First-principles data

Calculations on Si-H bond scission in Si(SiH3)2(OH)-H by F⁻ and NH4⁺ in aqueous solution (model of silicon) (microsolvated by 3 additional H2O, c(preassociated etchant) = 1 mol/L, associative path) with r2SCAN-D4/SMD//B3LYP-D4 (remark: this method missed its lab check) yield a ΔG of the reactant complex vs. separated reactants (25 °C) of 11.7 kJ mol⁻¹, a free energy of the Si–F bond-forming transition state TS1 relative to the isolated reactants at 25 °C of 39.0 kJ mol⁻¹, a free energy ΔG of the reaction intermediate referenced to infinitely separated reactants (adduct, 25 °C) of 34.5 kJ mol⁻¹, a ΔG(TS2, Si–H cleavage + H transfer) vs. separated reactants at 25 °C of 52.7 kJ mol⁻¹ and a G_rel of the product complex (25 °C, reference: infinitely separated reactants) of -55.2 kJ mol⁻¹.

With LC-ωPBE-D3(BJ)/SMD//B3LYP-D4, we obtain for F⁻-induced Si–O bond scission in the SiO2 model cluster Si(OSiH3)F2-OSiH3 in water (no additional explicit waters, 1 M etchant, associative pathway) (remark: this method missed its lab check; with so few waters the separated reactants lie too high, so the etchant seems too reactive) a ΔG of the reactant complex vs. separated reactants (25 °C) of 16.7 kJ mol⁻¹, a free energy of the Si–F bond-forming transition state TS1 relative to the isolated reactants at 25 °C of 30.3 kJ mol⁻¹, a free energy ΔG of the reaction intermediate referenced to infinitely separated reactants (adduct, 25 °C) of -81.7 kJ mol⁻¹ and a G_rel of the product complex (25 °C, reference: infinitely separated reactants) of 42.3 kJ mol⁻¹.

Calculations on Si-H bond oxidation by H2O2 in aqueous solution (Si cluster model Si(SiH3)3-H) (1 M etchant, +2 explicit H2O, multi-step oxidation) with r2SCAN-D4/SMD//B3LYP-D4 (remark: this method missed its lab check) yield a ΔG of the reactant complex vs. separated reactants (25 °C) of 26.8 kJ mol⁻¹, a free energy of the Si–O bond-forming transition state TS1 relative to the isolated reactants at 25 °C of 118.7 kJ mol⁻¹, a free energy ΔG of the reaction intermediate referenced to infinitely separated reactants (adduct, 25 °C) of 107.3 kJ mol⁻¹, a ΔG‡ of TS2 measured from the separated reactants at 25 °C (H–O formation with Si–H and O–O scission) of 104.4 kJ mol⁻¹ and a G_rel of the product complex (25 °C, reference: infinitely separated reactants) of -381.4 kJ mol⁻¹.

Calculations on the aqueous oxidation of the Si-Si bond of Si(NH2)3-SiH3 (a cluster model of silicon-rich nitride) by H2O2 (3 further explicit waters, etchant at 1 mol/L, multistep oxidation) with LC-ωPBE-D3(BJ)/SMD//B3LYP-D4 (remark: this method missed its lab check) yield a ΔG of the reactant complex vs. separated reactants (25 °C) of 11.3 kJ mol⁻¹, a free energy of the Si–O bond-forming transition state TS1 relative to the isolated reactants at 25 °C of 48.3 kJ mol⁻¹, a free energy ΔG of the reaction intermediate referenced to infinitely separated reactants (adduct, 25 °C) of -7.3 kJ mol⁻¹, a Gibbs free energy change from the free reactants to the second transition state (Si–O bond forms as the Si–Si and O–O bonds break) at 25 °C of 55.6 kJ mol⁻¹ and a G_rel of the product complex (25 °C, reference: infinitely separated reactants) of -574.5 kJ mol⁻¹.